- Sc<sub>2</sub>Se<sub>2</sub>Te (Immm, #71), P = 2 GPa: LDA calculated minimum direct band gap 1.063 eV
- Er<sub>2</sub>In<sub>2</sub>S (erbium indium sulfide) (R-3m, #166): SevenNet-l3i5 (machine-learned potential) single-crystal elastic constant C44 2.30 GPa, isotropic Poisson ratio (VRH) 0.424
- Mn3Fe2 (P4/mmm): r2SCAN (remark: doubtful: it relaxed to a cell whose proportions differ from the given one's by over 8%) calculated VBM–CBM gap 0.00 eV
- ZnCd4SSe4 (Imm2): PBEsol volume per atom 26.2 Å3/atom
- Cu3Au-type Ni<sub>3</sub>Pt, +2% (110) biaxial strain, out-of-plane dimension fixed: AM05 net spin moment 0.59 Bohr magnetons per atom; vs experimental value: unstrained Ni3Pt (Cu3Au type (L1_2), ordered, Pm-3m): saturation moment per atom = 0.38 μB (annealed, ordered; extrapolated to 0 K)
- Pt<sub>2</sub>CuZn intermetallic (Pmmm, #47): WC calculated VBM–CBM gap 0.00 eV
- La<sub>2</sub>Rh intermetallic (R-3m, #166): TM density of states within about 0.2 eV of the Fermi energy 1.066 states/eV per atom, avg. Fermi velocity v<sub>F</sub> 3.662 10⁵ m/s
- HfTaIn<sub>4</sub> intermetallic (P4/mmm, #123), (001) plane strained biaxially by -1%: PBEsol volume per atom 21.5 Å3/atom